* monoclinic TlAu(CN)₄ (C2/m): r²SCAN static dielectric constant 8.6
* orthorhombic V₃GeN (Cmcm): r²SCAN net magnetization 0.00 Bohr magnetons per atom
* monoclinic Ba₄GeTe₂ (Cc): r²SCAN average volume per atom 40.1 Å3/atom
* IrSiS (P21/c), temperature: 300: Boltzmann equation in r2SCAN orientationally averaged κ_lat at 300 K from r2SCAN 29.6 W/(m·K)